Within GGA-PBEsol, Cd2SbCl (#160) is found to have a formation energy of -0.27 eV atom⁻¹.